Calculated properties

Cs2 H4 Zn1 in I4/mmm, #139 by AFQMC => cohesive energy 1.895 eV/atom